Computed values

| Formula | Space group | System | Theory | Remark | Result |
|---|---|---|---|---|---|
| Cs<sub>3</sub>IrO<sub>4</sub> | I4/mmm, tetragonal | S<sub>O</sub>, 1 in every 16 substituted | r2SCAN+D3(BJ)-ATM | - | substitution energy E<sub>sub</sub> 1.78 eV |
| pyrochlore Ca<sub>2</sub>Ru<sub>2</sub>O<sub>7</sub> | - | Re<sub>Ru</sub>, 1 in every 8 substituted | HSE06 hybrid DFT | doubtful: the cells may be in different spin or electronic states, so their differences needn't come from the stated change | DOS within ~0.4 eV of E<sub>F</sub> 0.048 states/eV per atom; total spin moment m<sub>s</sub> of the cell 5 μ_B |
| CaHI (calcium hydride iodide) | P4/nmm, tetragonal | 2D sheet, 3 monolayers | GLLB-SC | doubtful: the result may owe much to the strain of another method's geometry | computed band-gap energy 6.07 eV |
| NbWV2S8 | P3m1 | Ta substituting for Nb, 1 in 4 | HSE06+D3(BJ) | doubtful: the run may have ended in a false, metastable or unconverged electronic or spin state | DOS within ~0.4 eV of E<sub>F</sub> 0.108 states/eV per atom; spin polarisation in the vicinity of the Fermi level -16.19 %; total spin moment m<sub>s</sub> of the cell 9.856 μ_B |
| Zr<sub>2</sub>Ru<sub>3</sub>PdSi<sub>3</sub> | Amm2, orthorhombic | - | r2SCAN+SOC | - | DOS within ~0.2 eV of E<sub>F</sub> 0.634 states/eV per atom |
| TaW<sub>2</sub>Mo | Imm2, orthorhombic | v<sub>Ta</sub><sup>×</sup>, 36-atom cell, chemical potentials of the pure elements | BEEF-vdW | doubtful: it includes the strain energy of another functional's geometry | formation enthalpy 4.56 eV |
| Mg<sub>3</sub>BN<sub>3</sub> (magnesium boronitride) | P6<sub>3</sub>/mmc, hexagonal | Cr<sub>B</sub>, 1 in every 8 substituted | r2SCAN+rVV10 | - | total spin moment m<sub>s</sub> of the cell 3 μ_B |
| Mo2Re2S5Se3 | Pm | - | HSE06+D3(BJ) | - | computed band-gap energy 0.00 eV |
| ScRh3 | Pm-3m | (311) surface, 3.5 Å film | GGA-PBEsol | - | work function φ 4.13 eV |
| HfTiGe<sub>2</sub>O<sub>8</sub> | Imm2, orthorhombic | H<sub>i</sub><sup>×</sup>, 24-site supercell | r2SCAN+D3(BJ)-ATM | - | computed maximum gap around the Fermi energy 2.353 eV; computed occupied-unoccupied gap 0.000 eV |
| RbMgBO<sub>3</sub> | P2<sub>1</sub>3, cubic | B<sub>i</sub><sup>×</sup>, 24-site supercell | SCAN | - | computed maximum gap around the Fermi energy 3.403 eV; computed occupied-unoccupied gap 1.132 eV |
| Zr<sub>3</sub>Pt<sub>2</sub>AuAl<sub>3</sub> | P31m, trigonal | Pd<sub>Pt</sub>, 1 in every 6 substituted | optB88-vdW | - | DOS within ~0.4 eV of E<sub>F</sub> 0.554 states/eV per atom |
| Ba<sub>2</sub>Pt<sub>6</sub>GeAs | R-3m, rhombohedral | (10-10) facet, 7.7 Å slab | r2SCAN meta-GGA | - | average nearest-neighbor distance 2.604 Å; height difference between the highest and lowest nuclei in the film 6.653 Å; minimum interatomic distance 2.333 Å |
| ScNbCo<sub>2</sub>Sb<sub>2</sub> | Pmn2<sub>1</sub>, orthorhombic | (110) facet, 11.3 Å slab | HSE06 hybrid DFT | - | EA 3.47 eV |
| Ba<sub>2</sub>Al | I4/mmm, tetragonal | v<sub>Al</sub><sup>×</sup>, 27-site supercell | WC+SOC | - | DOS within ~0.4 eV of E<sub>F</sub> 1.012 states/eV per atom |
| AgTlSn<sub>2</sub>Cl<sub>6</sub> | P1, triclinic | Ag<sub>Sn</sub><sup>×</sup> (6-fold site), 30-site supercell | HSE06 hybrid DFT | doubtful: a missing or small moment may come from starting with too little spin, or none | computed maximum gap around the Fermi energy 3.107 eV; computed occupied-unoccupied gap 0.000 eV |